the S_O substitutional defect near the interface of amorphous Al2O3 on 1L MoS2 (at a depth of 3.6 Å in amorphous Al2O3 from interface 1, 3-fold coordinated by Al) was studied in r2SCAN+rVV10 (remark: one site in one model; includes a wider rearrangement of the stack; not converged with the cell's size; the same calculation in HSE06 missed its lab check), where its trap level E_t(+2/0) measured from E_V of the MoS2 monolayer equals 0.49 eV. A pair made of a Sc-for-Mg substitution and a Mg vacancy in MgO (lowest-energy configuration for each charge state) was studied in HSE06 (remark: not checked against measurements), where its (0/-) charge transition level above the VBM equals 0.74 eV, its pressure coefficient of ε(0/-1) − E_V equals 4 meV/GPa and its pressure coefficient of the depth of the (0/-1) charge transition level below the conduction band edge equals 61 meV/GPa. Within r²SCAN, a pair made of a substitutional Al dopant and a substitutional S dopant in diamond (C) (lowest-energy configuration for each charge state) is found to have an algebraically smallest eigenvalue of P_ij, the elastic dipole tensor, in the -1 charge state with E_F at the valence-band edge (positive if the crystal expands) of 31.1 eV, an intermediate principal value of the elastic dipole tensor (positive = expansive) for charge state -1, Fermi level at the VBM of 36.9 eV and a maximum principal elastic dipole, charge -1, E_F − E_VBM = 0 (positive for expansion) of 95.3 eV. Within optB88-vdW//rev-vdW-DF2, Hf(NH2)Br2(ad) → Hf(HBr)(NH)Br(ad) on HfN(100) (Hf/N-terminated) (remark: this method puts whole depositions too far uphill) is found to have a ΔE_rxn (species adsorbed separately) of 2.23 eV. Within r2SCAN+rVV10//rev-vdW-DF2, O adatom on the Rh(111) surface with an initial F areal density of 11.9 nm⁻² (surface cell area 1.01 nm²) (remark: the same calculation in rev-vdW-DF2 missed its lab check on clean surfaces; the slab's lower magnetic state isn't used) is found to have a formation energy referenced to gas-phase H2O and H2 of 1.22 eV and an adsorption energy relative to that on the clean surface (positive = destabilized) of 1.05 eV. Within PBEsol, boundary diffusion of O in fcc Cu along the Σ11 (332)[1-10] symmetric tilt boundary (remark: the same calculation in r2SCAN missed its lab check) is found to have a diffusion barrier of interstitial O along [1-10] of 0.29 eV and a diffusion barrier of interstitial O along [11-3] of 1.28 eV. (Li, Al)-codoped ZnO in the rocksalt structure (4.17% and 4.17% of cation sites, respectively) (0 GPa, Zn44Li2Al2O48 quasirandom supercell, single configuration) was studied in HSE06 on r2SCAN+rVV10 geometries (remark: the same calculation in r2SCAN+rVV10 missed its lab check), where its energy relative to the wurtzite phase equals 236.0 meV per formula unit. The etch step CF4(g) → CF3 (near the surface, with no covalent bond to it) + F (on 1 Ti) (CF4 breaking its C-F bond) on unpassivated TiC(100) surface (1.21 nm² surface cell) was studied in RPBE//r2SCAN+rVV10 (remark: not checked against measurements), where its ΔE_ads before reaction (negative if bound) equals 0.19 eV, its ΔE from the separated reactants to the product equals 1.69 eV and its energy of the lowest-lying product found for the same dissociation relative to the separated reactants (connectivity may differ from that written) equals 1.06 eV. The band of the Ti-Cl stretch of Cl bonded to Mo and Ti (one mode per cell) at the reacting site before the step TiCl2* → TiCl* + Cl* (earlier: TiCl4 dissociates at its bond to Cl, then the fragment gives Cl to the face) on clean Mo(110) (cell area 1.1 nm²) was studied in PBEsol (remark: not checked against measurements), where its infrared band strength per cell for out-of-plane polarisation equals 1.8 km/mol. A Ti-for-Y substitution in cubic Y2O3 (6-coordinate Y site, mean Y–O bond length 2.28 Å, spin-only moments 0 μB (charge +1) and 1 μB (charge 0)) was studied in r2SCAN + one-dimensional multiphonon theory with HSE06 coupling (remark: from an extrapolated curve; other routes probably dominate; such values missed their lab check badly, and real capture can be far faster), where its electron-capture cross section of the +1 charge state at 300 K, direct multiphonon process equals 7.8e-15 cm². Si diffusion along the Σ19 (331)[1-10] symmetric tilt grain boundary in fcc Al was studied in RPBE (remark: the same calculation in r2SCAN missed its lab check), where its diffusion barrier of the Si_AlV_Al pair along [1-10] equals 0.49 eV, its diffusion barrier of the Si_AlV_Al pair along [11-6] equals 0.85 eV, its Si interstitial(cy) migration barrier along [1-10] equals 0.22 eV and its Si interstitial(cy) migration barrier along [11-6] equals 0.88 eV. Within r²SCAN, a Zn atom (bonded to 4 O; 2.73 Å from the defect) at interstitial H (charge -1; as a hydroxyl; nearest metals Zn at 2.4 Å, Zn at 2.4 Å, Zn at 2.4 Å, Zn at 2.6 Å and Zn at 2.7 Å) in amorphous indium-zinc oxide (1:5 In:Zn) (remark: not checked against measurements; a learned potential made the glass; metals trap two of the electrons, and in HSE06 such forms are almost never as stable as charge +1; includes a lasting rearrangement of the glass; without the cell's charged background, about 0.2 eV higher per unit of positive charge; with the core hole its sign may differ) is found to have a Zn 1s XPS binding energy shift (initial-state approximation) referenced to the mean of all Zn sites in the defect-free film of 0.17 eV and an initial-state contribution to the Zn 1s binding energy shift, referenced to the same atom with no defect present of 0.27 eV. A freestanding 2.27-nm-thick (110)-oriented thin film of RuSi [Pm-3m] (11-atomic-layer-thick film) was studied in PBEsol on rescaled r2SCAN geometries (remark: this method missed its lab check on elements' work functions), where its workfunction ϕ equals 5.03 eV. Within r²SCAN, La diffusion via vacancies in Ag [Fm-3m] (substitutional on the Ag site, paired with V_Ag) (remark: not checked against measurements) is found to have an E_m (3D) of 0.57 eV, a highest transition-state energy among the impurity hops, referenced to the ground-state impurity–vacancy complex of 0.09 eV and an impurity–vacancy binding energy (positive if attractive) of 0.41 eV. Within r2SCAN+rVV10 on r2SCAN geometries, one impact of a neutral 35 eV Ar atom on rearranged form of amorphous Si3N4 with NH2 and NH (incident along the normal, aimed at a point 0.1 Å from the highest Si atom, on a line that passes 0.60 Å from H 0.7 Å above the top and 0.66 Å from N at the top, slab at 0 K) (remark: not checked against measurements; a longer run might end differently; one trajectory, not a mean; a learned potential made the glass) is found to have a permanent energy change of the relaxed substrate and any sputtered or scattered species at rest, referenced to the unbombarded substrate and free projectile of 4.70 eV. Within LAK on r2SCAN geometries, an O atom (bonded to 4 Ga; 2.84 Å from the defect) at interstitial H (charge +1; as a hydroxyl; nearest metals Ga at 2.5 Å, Ga at 2.5 Å, Ga at 2.7 Å, Ga at 2.9 Å and Ga at 3.1 Å) in Ga2O3 (amorphous) (remark: such values missed their lab check; a learned potential made the glass) is found to have an oxygen-17 quadrupolar coupling C_Q of -1.19 MHz. Within rev-vdW-DF2, the band of the Si-O stretch of O bonded to Hf and Si (mixed with the Hf-O stretch of O bonded to Hf and Si; one mode per cell) at the reacting site before the step O-Hf(OMe)3* → O-HfH(OMe)2* + H2C=O (earlier: Hf(OMe)4 monomer binds at O-H and loses OMe as MeOH) on Q³ α-cristobalite SiO2(101) surface (4.9 SiOH nm⁻²) (cell area 1.6 nm²) (remark: such values missed their lab check in r2SCAN+rVV10) is found to have a harmonic vibrational frequency of 1009 cm-1. the product complex of the gas-phase ligand exchange MoOCl3 + Al(N(CH3)2)3 → MoO(N(CH3)2)Cl2 + Al(N(CH3)2)2Cl (S = 1/2) was studied in ωB97X-D3(BJ), where its Mo–Cl distance (bond broken in the reaction) equals 4.71 Å, its Mayer bond order of the Mo–Cl bond broken in the reaction equals 0.00, its Al–N distance (bond broken in the reaction) equals 1.93 Å, its Mayer bond order of the Al–N bond broken in the reaction equals 0.61, its Mo-N internuclear distance for the bond formed in going from reactants to products equals 2.15 Å and its Mo–N Mayer BO (bond made in the reaction) equals 0.61. Within r2SCAN on HSE06 geometries, a pair made of a Sc-for-Hf substitution and an Y-for-Hf substitution in m-HfO2 (charge -1, spin 1/2, about C1 symmetry, nucleus: O with 2 Hf at 2.02 to 2.04 Å and 1 Y at 2.29 Å, 2.7 Å from the atom with the most spin) (remark: this charge is never the stable one) is found to have an oxygen-17 quadrupole coupling constant (QCC) of 1.98 MHz and a ∫(ρ↑ − ρ↓) dV over the atom's Voronoi cell of 0.081 electrons. Within rev-vdW-DF2, the reaction Si2H6* + I* → SiH3SiH2* + HI* on Mo/Si-terminated tetragonal MoSi2(110) (remark: not checked against measurements; an adsorbate has partly split) is found to have a ΔE_rxn (species adsorbed separately) of 0.88 eV. acetylacetone (enol) adsorbed on hydroxylated monoclinic ZrO2(001), with 7.5 bridging OH per nm² (molecular adsorption, coverage 0.93 nm⁻²) was studied in RPBE-D3//r2SCAN+rVV10 (remark: not checked against measurements; at best metastable, as a reacted form is lower in r2SCAN+rVV10), where its ΔE_ads (negative means binding) equals -0.84 eV. An ordered monolayer of the carboxylic acid C8H8O2 (R-COOH → RCOO* + H*, R = benzyl, H* on a surface anion) on pristine (001) facet of monoclinic-phase WO3 (1.84 molecules/nm², 1 per cell) was studied in r2SCAN+rVV10 on rev-vdW-DF2 geometries (remark: this kind of calculation missed its lab check; such changes were mostly too negative; protons moved, so the layer isn't quite the equation's product), where its Φ_coated − Φ_uncoated (step in E_vac at zero band bending) equals -1.29 eV. Within optB88-vdW//rev-vdW-DF2, Ni(cyclo[CCHCHCHCH]) adsorbed on Si-terminated NiSi2(111) precovered with 15.6 Ni per nm² (surface cell area 1.15 nm²) (remark: the same calculation in rev-vdW-DF2 missed its lab check on clean surfaces) is found to have a formation energy referenced to solid Ni and gas-phase CH4 and H2 of 5.53 eV. Within PBE0-D3(BJ)//ωB97X-D3(BJ), the reactant complex of the gas-phase protolysis Mo(CH3O)Cl3 + CH3OH → Mo(CH3O)2Cl2 + HCl (triplet) (remark: not checked against measurements) is found to have an enthalpy relative to the separated reactants at 298 K of -82.9 kJ mol⁻¹.